Pb3SnSSe3 (Cm) by HSE06 -> calculated Eg^dir 0.647 eV